Computed values

formula  symmetry  case  method  remark  result
LiSeO2F  No. 11  -  HSE06  -  computed Eg 4.91 eV
C22H14N2  P21/c  at 1.5 GPa  r2SCAN+D3(BJ)  without LO-TO splitting  top zone-centre optical mode 3562 cm-1
C6H6F8O6  C2/c  -  rVV10  doubtful  harmonic mean of the directional hole effective masses 2.428 mₑ
PbMg2Se2Te  No. 71  uniaxial [001] strain of +1.5%  HSE06  -  volume per atom 25.9 A^3/atom